DFT results

* AlGaN2(0001)/TiTe interface: r²SCAN with HSE06 band edges (remark: this method failed its lab check) n-SBH 0.94 eV, p-SBH 3.25 eV
* cubic TiNiSn(110)/cubic Li2Te(111) stack: r²SCAN+rVV10 with HSE06 band edges band offset VBM(film) − VBM(substrate) 1.49 eV, band offset CBM(film) − CBM(substrate) -0.83 eV